DFT results

PBEsol predicts that the band of the Si-H stretch of SiH bonded to three Si (2 modes per cell) at the reacting site after the step SiH2Cl2(g) → SiH2Cl* + Cl* (at two bonded surface atoms (bare Si and bare Si)) on otherwise H-passivated (110) surface of Si (1.3 nm² cell) (remark: the product may have lower forms) has a harmonic wavenumber (intensity-weighted mean) of 2096 cm-1.